Simulation summary

Calculations on an ordered alloy formed by replacing 1 out of every 8 Al atoms with Sc in aluminum nitride (AlN) (P63mc) (wurtzite structure, neutral Al7ScN8 cell of symmetry P3m1, in shear on (10-10) along [-12-10], other stresses relaxed) with r2SCAN yield an interatomic distance of the most elongated Al-N neighbor pair at 17.5% applied shear strain of 1.979 Å, an interatomic distance of the most elongated Al-N neighbor pair at 21% applied shear strain of 1.999 Å and an interatomic distance of the most elongated Al-N neighbor pair at 24.5% applied shear strain of 2.024 Å.